First-principles data

With r2SCAN meta-GGA, we obtain for lanthanum nickel lead oxide (La$_{3}$NiPbO$_{8}$) [Cmcm] a maximum local spin moment of 1.870 Bohr magnetons.